Calculated properties

We ran DFT-PBEsol on Cs4Ca2Cl4IBr3 (Amm2) and found that its electron effective mass m* is 0.36 m_e.

When FrK2CrO4(100) (I-42m) (t_film = 15.9 Å) is calculated with DFT-r2SCAN, the largest local magnetic moment (spin contribution) is 0.841 μ_B.

When a neutral S vacancy (site 1 of 3) in a sheet of Nb2RhS6 (45-atom cell) is calculated with mBEEF, the workfunction is 6.06 eV.

When NbW2Mo3(010) (Cmmm) (t_film = 4.7 Å) is calculated with DFT-r2SCAN, the surface formation energy is 4.18 J m⁻².

When a Re-for-Al substitution in A15 Nb3Al (Pm-3n) (substituted fraction x = 1/8) is calculated with r2SCAN+SOC, the substitution energy is -0.32 eV.

When YbAuIn2(001) (Cmcm) (t_film = 11.3 Å) is calculated with DFT-HSE06, the workfunction is 4.09 eV.

When a neutral Sb-on-In antisite defect (site 3 of 6) in In6P2As3Sb (P3m1) (periodic cell with 36 atoms) is calculated with DFT-PBEsol, the D(E) averaged from about 0.4 eV below to about 0.4 eV above E_F is 0.465 states/eV per atom.

When the (100) surface of NaZnAsO4 (I-4) (12.8 Å film) is calculated with DFT-r2SCAN, the calculated direct band gap is 3.186 eV.

We ran DFT-PBEsol on a Bi-for-Si substitution in Mn3Si (P4/mmm) (substituted fraction x = 1/8) (remark: doubtful) and found that its substitution energy is 4.49 eV.

We ran DFT (LDA) on a neutral Sb-on-Ni antisite defect in CaNiSb2 (P4/nmm) (32-atom supercell, elemental reference states) (remark: doubtful: it includes the strain energy of another functional's geometry) and found that its E_form is 1.36 eV.

We ran DFT-HSE06 on KFeMo2O8 (P-3m1) (remark: doubtful: two programs disagree under PBEsol) and found that its calculated energy band gap is 3.64 eV.

When Ta substituting for Cu (site 1 of 2) in famatinite Cu3SbS4 (I-42m) (1 in 12) is calculated with DFT (LDA) (remark: doubtful: it includes the strain energy of another functional's geometry), the substitution energy is -1.00 eV.